Computed values

With r²SCAN, we obtain for Mg₂BaSi₂O₇ (space group C2/c) a compression modulus of 69 GPa.
With HSE, we obtain for TiInAgTe₃ (space group P2₁/m) a calculated band gap Eg of 0.18 eV.
With r²SCAN, we obtain for MoWV (space group Cm) a reflectivity for light of wavelength 450 nm of 58 %, a reflectivity for light of wavelength 550 nm of 56 %, a reflectivity for light of wavelength 633 nm of 58 % and a reflectivity for light of wavelength 650 nm of 59 %.
With r²SCAN, we obtain for HgBa₅ (space group C2/m) a worst-axis ρ0λ of 78.0 ×10⁻¹⁶ Ω m².
With r²SCAN, we obtain for Ca2MgZn2 (space group Cmmm) a real dielectric function ε1(633 nm) of -9.3 and a dielectric loss factor ε″ at 633 nm wavelength of 9.5.
Calculations on Pd14Te (space group P-1) with r²SCAN yield a density of states at the Fermi energy including spin-orbit interaction of 1.18 per eV per atom.
Calculations on CaPt2Zn (space group R-3m) with r²SCAN yield an energy width ΔE of the hyperbolic window of 0.00 eV and an average interband contribution to Im(ε) in the 800–2500 nm range of 41.
With r²SCAN, we obtain for LiAc2IrO6 (space group P21/c) an ωp of 0.36 eV, a Fermi velocity vF (rms) of 0.76 ×10⁵ m/s, a ρ·λ of 314 ×10⁻¹⁶ Ω m², a minimum plasma energy ħω_p of 0.30 eV, a maximum plasma frequency of 0.40 eV and a ρλ product along the best axis of 251 ×10⁻¹⁶ Ω m².